Formula  Case  Functional  Vibrational frequency of H in the fixed host (lowest of three modes) [cm⁻¹]  Vibrational frequency of H in the fixed host (middle of three modes) [cm⁻¹]  Vibrational frequency of H in the fixed host (highest of three modes) [cm⁻¹]
H/Ru(10-11)  10 H adatoms per cell (15.1 nm⁻²), the most weakly bound one in its preferred site while the rest remain adsorbed  rev-vdW-DF2  720  808  1194
atomic H on the ferromagnetic Co(0001) surface  the most weakly bound atom of an adsorbed layer of 10.5 H atoms/nm² (5 per cell), with the others left on the surface, most stable site  rev-vdW-DF2  889  996  1167
subsurface interstitial H under the Si-terminated ZrSi2(021) surface  axes c < a < b, the most weakly bound atom of an adsorbed layer of 9.8 H atoms/nm² (6 per cell), with the others left on the surface, most stable site up to 2.58 Å deep  rev-vdW-DF2  596  832  1305